crystal	case	method	minimum P-N bond distance at the defect site [angstrom]
β-Si$_{3}$N$_{4}$	P$_\text{Si}$–P$_\text{Si}$ pair, Cs geometry, charge q = 0	HSE06 at r2SCAN's lattice	1.540